Calculated properties

At the r2SCAN+D3(BJ)+SOC level, a sheet of USbAsO₆ (remark: doubtful) shows an electron affinity χ of 4.4 eV.